DFT results

According to r2SCAN+rVV10, C7H5CuN3O2 in Pnma, no. 62 has an energy above hull of 318 meV/atom, a cohesive energy of 5.09 eV/atom and a density of 2.03 g/cm³.
According to r2SCAN meta-GGA, CuAuZn3 in Cmcm, no. 63 has an interband ε2 (0.5 eV) of 114, an interband ε2 (0.75 eV) of 49, an interband ε2 (1 eV) of 19, an interband ε2 (1.25 eV) of 13, an interband ε2 (1.5 eV) of 16 and an interband ε2 (2 eV) of 15.
At the r2SCAN meta-GGA level, Hf3Ni5 in Cmcm shows a permittivity at 633 nm (ε1) of -4.0 and a permittivity at 633 nm (ε2) of 23.
According to r2SCAN meta-GGA, Zr2Ni6Ge in P-3m1, no. 164 has a plasma frequency of 3.28 eV, a rms Fermi velocity of 2.86 ×10⁵ m/s, a resistivity times mean free path of 14.5 ×10⁻¹⁶ Ω m², a lowest plasma frequency of 2.92 eV, a highest plasma frequency of 3.91 eV and a resistivity times mean free path along best axis of 12.6 ×10⁻¹⁶ Ω m².
At the r2SCAN+rVV10 level, Ca2PCl in C2/c, no. 15 shows a formation energy of -1.98 eV per atom.
According to r2SCAN+U, NiTeF6 in R-3, no. 148 has a volume of 14.0 Å³ per atom.
At the r2SCAN meta-GGA level, VWNi6 in Pmm2 shows a hydrostatic bulk modulus of 253 GPa.
According to r2SCAN meta-GGA, Sr2In in Pnma, no. 62 has an elastic constant (C11) of 27.8 GPa, an elastic constant (C12) of 17.2 GPa, an elastic constant (C13) of 11.0 GPa, an elastic constant (C22) of 42.0 GPa, an elastic constant (C23) of 16.8 GPa and an elastic constant (C33) of 47.0 GPa.